{"compound": "trigonal Bi2ScO6", "space_group": "P321", "method": "DFT-r2SCAN", "number of electrons in occupied 2p states per O atom": 4.9, "DOS-weighted average of E − E_F over occupied O 2p states [eV]": -3.01}